First-principles data

According to r2SCAN, intermetallic Sr2ZnGa3 (space group Cm, No. 8) has an elastic constant (C11) of 91.1 GPa, an elastic constant (C12) of 25.9 GPa, an elastic constant (C13) of 15.6 GPa, an elastic constant (C22) of 102 GPa, an elastic constant (C23) of 27.8 GPa and an elastic constant (C33) of 90.1 GPa.